Computed values

Task: estimate the r²SCAN result for a substitutional silicon impurity at the germanium site (Si_Ge) in argutite (GeO2) (defect charge of 0) (remark: such values missed their lab check).
Answer: initial-state chemical shift of the O 1s binding energy with respect to the defect-free host, averaged over 6 atoms located 1.8 Å from the center of the defect -0.08 eV, initial-state chemical shift of the Ge 2p binding energy with respect to the defect-free host, averaged over 2 atoms located 2.8 Å from the center of the defect 0.05 eV, initial-state chemical shift of the O 1s binding energy with respect to the defect-free host, averaged over 4 atoms located 3.4 Å from the center of the defect -0.01 eV, initial-state chemical shift of the Ge 2p binding energy with respect to the defect-free host, averaged over 3 atoms located 3.4 Å from the center of the defect 0.00 eV and initial-state chemical shift of the O 1s binding energy with respect to the defect-free host, averaged over 2 atoms located 5.2 Å from the center of the defect -0.06 eV

Task: estimate the r²SCAN result for the vacancy–lithium complex (v_O–Li_Zn) in ZnO (defect charge of -1) (remark: such values missed their lab check).
Answer: initial-state chemical shift of the O 1s binding energy with respect to the defect-free host, averaged over 3 atoms located 2.4 Å from the center of the defect -0.99 eV, defect-induced change in the 1s binding energy of one oxygen atom 3.0 Å from the center of the defect (initial-state model, relative to the perfect crystal) -0.40 eV, initial-state chemical shift of the O 1s binding energy with respect to the defect-free host, averaged over 4 atoms located 3.3 Å from the center of the defect -0.38 eV and defect-induced change in the 1s binding energy of one oxygen atom 4.2 Å from the center of the defect (initial-state model, relative to the perfect crystal) -0.45 eV

Q: What does r²SCAN give for the fluorine–fluorine complex (F_O–F_O) in α-Al2O3 (defect charge of 0) (remark: such values missed their lab check)?
A: The defect-induced change in the 1s binding energy of one oxygen atom 2.5 Å from the center of the defect (initial-state model, relative to the perfect crystal) is -0.65 eV, the O 1s BE(defective) − BE(pristine), initial state only, 2-atom mean for the lower-valued of 2 kinds of site at 3.6 Å from the defect centre is -0.14 eV, the oxygen 1s initial-state chemical shift in binding energy, referenced to the perfect lattice and averaged over the 2 atoms in the higher-valued of 2 distinct sets lying 3.6 Å from the centre of the defect is 0.06 eV, the initial-state chemical shift of the O 1s binding energy with respect to the defect-free host, averaged over 2 atoms located 3.7 Å from the center of the defect is -0.04 eV, the defect-induced change in the 1s binding energy of one oxygen atom 4.2 Å from the center of the defect (initial-state model, relative to the perfect crystal) is -0.17 eV and the defect-induced change in the 1s binding energy of one oxygen atom 4.3 Å from the center of the defect (initial-state model, relative to the perfect crystal) is -0.17 eV.

Q: What does r²SCAN give for the fluorine–fluorine complex (F_i–F_O) in m-HfO2 (q = 0, 3-fold coordinated O site, host O–Hf bond lengths 2.04–2.14 Å) (remark: such values missed their lab check)?
A: The defect-induced change in the 1s binding energy of one oxygen atom 3.2 Å from the center of the defect (initial-state model, relative to the perfect crystal) is -0.09 eV, the defect-induced change in the 1s binding energy of one oxygen atom 3.3 Å from the center of the defect (initial-state model, relative to the perfect crystal) is -0.10 eV, the defect-induced change in the 1s binding energy of one oxygen atom 3.5 Å from the center of the defect (initial-state model, relative to the perfect crystal) is -0.13 eV, the defect-induced change in the 1s binding energy of one oxygen atom 3.6 Å from the center of the defect (initial-state model, relative to the perfect crystal) is 0.04 eV and the defect-induced change in the 1s binding energy of one oxygen atom 4.5 Å from the center of the defect (initial-state model, relative to the perfect crystal) is 0.19 eV.

Task: estimate the r²SCAN result for a substitutional germanium impurity at the magnesium site (Ge_Mg) in MgO (defect charge of 0) (remark: such values missed their lab check).
Answer: initial-state chemical shift of the O 1s binding energy with respect to the defect-free host, averaged over 6 atoms located 2.2 Å from the center of the defect 0.12 eV

Task: estimate the r²SCAN result for C on O's site in alpha-quartz SiO2 [P3221] (charge -2) (remark: such values missed their lab check).
Answer: defect-induced change in the 1s binding energy of one oxygen atom 3.9 Å from the center of the defect (initial-state model, relative to the perfect crystal) -1.77 eV, defect-induced change in the 1s binding energy of one oxygen atom 4.3 Å from the center of the defect (initial-state model, relative to the perfect crystal) -1.71 eV and defect-induced change in the 1s binding energy of one oxygen atom 4.4 Å from the center of the defect (initial-state model, relative to the perfect crystal) -1.59 eV

Q: What does r²SCAN give for the carbon–aluminum complex (C_O–Al_In) in c-In2O3 (q = +2, 6-fold coordinated In site, host In–O bond lengths 2.13–2.23 Å) (remark: such values missed their lab check)?
A: The O 1s BE shift vs. defect-free bulk in the initial-state approximation (single atom 3.5 Å from the defect centre, higher-valued of 2 environments at this distance) is 0.80 eV, the defect-induced change in the 1s binding energy of one oxygen atom 3.8 Å from the center of the defect (initial-state model, relative to the perfect crystal) is 0.90 eV and the defect-induced change in the 1s binding energy of one oxygen atom 4.0 Å from the center of the defect (initial-state model, relative to the perfect crystal) is 0.65 eV.

Q: What does r²SCAN give for Ge on Hf's site in HfZrO4 [Pc] (polar orthorhombic phase, Hf and Zr in alternate (001) planes, charge 0) (remark: such values missed their lab check)?
A: The defect-induced change in the 1s binding energy of one oxygen atom 3.6 Å from the center of the defect (initial-state model, relative to the perfect crystal) is 0.02 eV and the defect-induced change in the 1s binding energy of one oxygen atom 4.9 Å from the center of the defect (initial-state model, relative to the perfect crystal) is -0.18 eV.

Q: What does r²SCAN give for hydrogen in an interstitial position (H_i) in C-type Y2O3 (defect charge of +1) (remark: such values missed their lab check)?
A: The defect-induced change in the 1s binding energy of one oxygen atom 1.0 Å from the center of the defect (initial-state model, relative to the perfect crystal) is 2.08 eV, the defect-induced change in the 1s binding energy of one oxygen atom 1.9 Å from the center of the defect (initial-state model, relative to the perfect crystal) is 0.53 eV, the initial-state chemical shift of the O 1s binding energy with respect to the defect-free host, averaged over 2 atoms located 2.8 Å from the center of the defect is 0.30 eV, the defect-induced change in the 1s binding energy of one oxygen atom 3.0 Å from the center of the defect (initial-state model, relative to the perfect crystal) is 0.26 eV, the defect-induced change in the 1s binding energy of one oxygen atom 3.4 Å from the center of the defect (initial-state model, relative to the perfect crystal) is 0.21 eV and the defect-induced change in the 1s binding energy of one oxygen atom 3.6 Å from the center of the defect (initial-state model, relative to the perfect crystal) is 0.27 eV.

Q: What does r²SCAN give for As on Zr's site in monoclinic ZrO2 [P21/c] (charge +1) (remark: such values missed their lab check)?
A: The initial-state O 1s core-level binding-energy shift relative to the perfect crystal (single atom 1.8 Å from the defect center, lower value of the 2 inequivalent sites at that distance) is 0.73 eV, the O 1s BE shift vs. defect-free bulk in the initial-state approximation (single atom 1.8 Å from the defect centre, higher-valued of 2 environments at this distance) is 0.80 eV, the initial-state O 1s core-level binding energy shift relative to pristine bulk for an atom 1.9 Å from the defect center (3rd highest value among 3 inequivalent site types at that distance) is 0.66 eV, the initial-state O 1s core-level binding energy shift relative to the pristine crystal for an atom 1.9 Å from the defect center (2nd highest value among 3 inequivalent site types at that distance) is 0.72 eV, the initial-state O 1s core-level binding-energy shift relative to the perfect crystal (single atom 1.9 Å from the defect center, highest value among 3 inequivalent sites at that distance) is 0.81 eV and the defect-induced change in the 1s binding energy of one oxygen atom 2.1 Å from the center of the defect (initial-state model, relative to the perfect crystal) is 0.43 eV.

Task: estimate the r²SCAN result for the fluorine–magnesium complex (F_i–Mg_Zn) in monoclinic ZnGaInO4 [P2/m] (-1 charge state, Ga and Zn arranged in ordered rows) (remark: such values missed their lab check).
Answer: oxygen 1s initial-state chemical shift in binding energy, referenced to the perfect lattice and averaged over the 2 atoms in the higher-valued of 2 distinct sets lying 3.1 Å from the centre of the defect -0.43 eV, initial-state chemical shift of the O 1s binding energy with respect to the defect-free host, averaged over 2 atoms located 4.4 Å from the center of the defect -0.57 eV and defect-induced change in the 1s binding energy of one oxygen atom 5.5 Å from the center of the defect (initial-state model, relative to the perfect crystal) -0.57 eV

Q: What does r²SCAN give for a vacancy of Ti in rutile TiO2 [P42/mnm] (charge -4) (remark: such values missed their lab check)?
A: The O 1s BE(defective) − BE(pristine), initial state only, 4-atom mean for the lower-valued of 2 kinds of site at 2.1 Å from the defect centre is -0.36 eV and the oxygen 1s initial-state chemical shift in binding energy, referenced to the perfect lattice and averaged over the 2 atoms in the higher-valued of 2 distinct sets lying 2.1 Å from the centre of the defect is -0.08 eV.

Task: estimate the r²SCAN result for C on O's site in beta-Ga2O3 [C2/m] (charge -2, on the O site with 4 Ga at 1.87 to 2.07 Å) (remark: such values missed their lab check).
Answer: defect-induced change in the 1s binding energy of one oxygen atom 2.7 Å from the center of the defect (initial-state model, relative to the perfect crystal) -1.24 eV, initial-state chemical shift of the O 1s binding energy with respect to the defect-free host, averaged over 2 atoms located 2.8 Å from the center of the defect -1.42 eV, initial-state chemical shift of the O 1s binding energy with respect to the defect-free host, averaged over 4 atoms located 3.0 Å from the center of the defect -0.92 eV, initial-state chemical shift of the O 1s binding energy with respect to the defect-free host, averaged over 2 atoms located 3.1 Å from the center of the defect -0.86 eV and initial-state chemical shift of the O 1s binding energy with respect to the defect-free host, averaged over 2 atoms located 3.2 Å from the center of the defect -0.94 eV